According to ωB97M-V//r2SCAN+rVV10, an inhibitor layer of bis(dimethylamino)dimethylsilane (bound by SiMe2(NMe2)2 + H* → SiC4H12N* + C2H7N) on a-Al2O3 with a surface OH coverage of 7.2 per nm² (in-plane cell area 1.11 nm²) (remark: r2SCAN+rVV10 missed its lab check on layers' densities and losses; one patch of a glass that a learned potential made; the full layer is bonded otherwise than a lone molecule; the slab has a lower form) has a saturation density of molecules, until sites are exhausted or further molecules bind over 0.6 eV more weakly than the first of 1.8 molecules per nm². According to optB88-vdW//r2SCAN+rVV10, an inhibitor layer of butanethiol (bound by BuSH → C4H9* + S* + ½ H2) on bare W(110) (1.48 nm² cell) (remark: r2SCAN+rVV10 missed its lab check on layers' densities and losses; the first product reacted further; this form may be reached only by further steps) has a saturation density of molecules, until sites are exhausted or further molecules bind over 1.5 eV more weakly than the first of 3.4 molecules per nm². According to r2SCAN+rVV10, an inhibitor layer of imidazole (bound by imidazole → imidazole*) on a-SiO2 with a surface OH coverage of 4.1 per nm² (in-plane cell area 1.45 nm²) (remark: this method missed its lab check on layers' densities and losses; one patch of a glass that a learned potential made; the slab has a lower form; this layer may not form) has a saturation density of molecules, until sites are exhausted or further molecules bind over 0.5 eV more weakly than the first of 4.8 molecules per nm². At the rev-vdW-DF2//r2SCAN+rVV10 level, an inhibitor layer of benzaldehyde (bound by benzaldehyde → C7H5O* + ½ H2) on pristine Ru(0001) (in-plane cell area 1.57 nm²) (remark: r2SCAN+rVV10 missed its lab check on layers' densities and losses) shows a saturation density of molecules, until sites are exhausted or further molecules bind over 2.0 eV more weakly than the first of 2.5 molecules per nm². According to optB88-vdW//r2SCAN+rVV10, an inhibitor layer of butanal (bound by butanal → C4H7O* + ½ H2) on bare Mo(110) (1.54 nm² cell) (remark: r2SCAN+rVV10 missed its lab check on layers' densities and losses) has a saturation density of molecules, until sites are exhausted or further molecules bind over 1.9 eV more weakly than the first of 5.9 molecules per nm². At the r2SCAN+rVV10 level, an inhibitor layer of 1,2,4-triazole (bound by triazole + OH* → C2H2N3* + H2O) on a-HfO2 with a surface OH coverage of 6.7 per nm² (in-plane cell area 1.19 nm²) (remark: this method missed its lab check on layers' densities and losses; one patch of a glass that a learned potential made) shows a saturation density of molecules, until sites are exhausted or further molecules bind over 0.8 eV more weakly than the first of 4.2 molecules per nm². According to optB88-vdW//r2SCAN+rVV10, an inhibitor layer of iodoethane (bound by EtI + H* → C2H5* + HI) on amorphous Si3N4 with 4.3 NH2 and 4.3 NH per nm² (1.16 nm² cell) (remark: r2SCAN+rVV10 missed its lab check on layers' densities and losses; one patch of a glass that a learned potential made; the full layer is unfavourable at 200 °C and 100 Pa; the slab has a lower form; this layer may not form) has a saturation density of molecules, until sites are exhausted or further molecules bind over 0.5 eV more weakly than the first of 5.2 molecules per nm². According to RPBE//r2SCAN+rVV10, an inhibitor layer of butyltrihydroxysilane (bound by Si(nBu)(OH)3 → SiC4H11O3* + ½ H2) on pristine Cu(111) (in-plane cell area 1.48 nm²) (remark: r2SCAN+rVV10 missed its lab check on layers' densities and losses) has a saturation density of molecules, until sites are exhausted or further molecules bind over 0.5 eV more weakly than the first of 4.7 molecules per nm².